Computed values

1. Sn2Sr3Ba3O2 (R-3m): MACE-MPA-0 (machine-learned potential) bulk modulus B 45 GPa
2. SnK2SeTe (P-1), neutral K-site vacancy (V(K)) (6-fold site), 30-atom cell, from the pure elements: r2SCAN+rVV10 formation enthalpy 2.49 eV
3. Pt2K3O4 (Cmcm), neutral Pt-site vacancy (V(Pt)) (site 1 of 2), 36-atom cell, from the pure elements: HSE06 (remark: doubtful: it includes the strain energy of another functional's geometry) formation enthalpy 2.79 eV
4. PdNiSn4 (P21/c), (010) surface, 10.4 Å film: PBEsol (remark: doubtful: the cells may differ in a second way, such as a distortion that only some of them made, so their differences needn't come from the stated change) surface formation energy 0.78 J/m2
5. InAuSc (P-62m): r2SCAN unit cell dimension a 7.640 Å, lattice parameter c 3.632 Å
6. PdRhLaSbAs, thin film exposing the (100) face, about 9 Å thick (on the ordered crystal's own axes): PBEsol unit cell dimension a 4.469 Å, lattice parameter b 10.07 Å, nearest-neighbor distance averaged over all atoms 2.633 Å, geometric thickness (center to center of the outermost atoms) 7.187 Å
7. Ga5AgMg4 (P4/mmm), (101) facet, 11.9 Å film: HSE06 calculated electronic band gap 0.00 eV
8. ZrNaS2 (R-3m), (11-20) facet, 5.4 Å film: r2SCAN+SOC (remark: doubtful) vacuum work function 3.49 eV
9. Al3CuNb2 (P63/mmc): PBEsol formation energy from the elements -0.41 eV/atom
10. HfSi2 (C2/c), Ca substituting for Hf, 1 in 10: PBEsol D(E) averaged from about 0.4 eV below to about 0.4 eV above EF 0.210 states/eV per atom
11. TaHfSe2Te2 (P2/m), freestanding sheet, 3 layers: HSE06+D3(BJ) D(E) averaged from about 0.2 eV below to about 0.2 eV above EF 0.371 states/eV per atom
12. Mo2V3NbSi4 (Amm2): vdW-DF D(E) averaged from about 0.4 eV below to about 0.4 eV above EF 0.781 states/eV per atom
13. ordered InP0.25As0.75 (Pmn21), neutral As-site vacancy (V(As)) (site 2 of 3), 32-atom cell, from the pure elements: PET-OMAD-S (machine-learned potential) formation enthalpy 2.09 eV
14. half-Heusler NiMgSb (F-43m): BLYP D(E) averaged from about 0.4 eV below to about 0.4 eV above EF 0.499 states/eV per atom
15. Hf2Se3 (R-3), neutral H interstitial defect (H(i)), 30-atom cell: r2SCAN maximum host-atom displacement 0.287 Å
16. Sn2Zn2Ca (P4/nmm), neutral Zn-site vacancy (V(Zn)) (5-fold site), 30-atom cell, from the pure elements: vdW-DF2 (remark: doubtful: it includes the strain energy of another functional's geometry) formation enthalpy -1.07 eV